Ag5Cr in #65, spins parallel / MS-B86bl / density of states within about 0.4 eV of the Fermi level: 0.330 states/eV per atom / spin polarisation near the Fermi level: 2.25 % / largest spin moment on one atom: 3.941 μB
C5H9NO6S in #2, -1.5% uniaxial strain along [001] / HSE06+D3 / longest distance from H to its first shell of neighbours: 1.339 Å / mean transverse strain: 0.496 %
Na2AlFeO4 in P2/m / PBEsol (remark: doubtful) / hole mass (harmonic mean over directions): 1.412 m_e
Ru7Co in R-3m / PBEsol+SOC / net magnetic moment: 0.2 μB/atom